## Mg4Co in I4/m
r²SCAN results
unit-cell parameter a: 7.670 angstrom
c lattice constant: 3.120 angstrom

## Y4AsSe3 in Cmmm, I substituting for Se (site 1 of 2), 1 in 12
r²SCAN results
unit-cell parameter a: 8.250 angstrom
lattice parameter b: 11.63 angstrom
c lattice constant: 4.098 angstrom
average nearest-neighbor distance at the 6-coordinate dopant site: 3.146 angstrom
relative change in mean atomic volume: 1.728 %

## Ag5 Cu3 in Pmm2, Au atom occupying an Ag lattice site (next to 7 Ag and 6 Cu), 1/20 substitution
r²SCAN+SOC results
remark: doubtful: it includes the strain energy of another functional's geometry
substitutional energy: -0.40 eV

## Mo1 Rh6 Sn1 in P4/mmm
r²SCAN+SOC results
density of states within about 0.4 eV of the Fermi energy: 0.669 states/eV per atom

## Au1 Cu14 Rh1 in Amm2, neutral vacancy on the Cu sublattice (site 7 of 7), relative to the pure elements, supercell of 48 atoms
SG4 results
remark: doubtful: it includes the strain energy of another functional's geometry
ΔE_f: 1.39 eV

## Ca2MgRh3 in P63/mmc, (10-10) surface, 9.5 Å film
r²SCAN+rVV10 results
density of states within about 0.2 eV of the Fermi energy: 0.671 states/eV per atom

## Co2 Sn1 Zr2, (100) thin film, thickness ≈ 11 Å, indices referred to the ordered cell
SOGGA results
computed bandgap energy: 0.00 eV

## F8 Ni2 Pt1 in C2/m, (001) facet, d_slab = 12.5 Å
HSE06 results
remark: not the ground state
net magnetization: 0.36 μ_B/atom